{"formula": "tetragonal P42/nmc ZrO₂ with Ce substituting 12.5% of the cations", "case": "epitaxially strained to the (001) plane of the polar phase at 0% biaxial strain, in its own lowest-energy orientation, single Zr₂₈Ce₄O₆₄ SQS", "xc": "r2SCAN+rVV10", "volumetric mass density [g/cc]": 6.185, "effective polar vibrational mode frequency [cm^-1]": 202}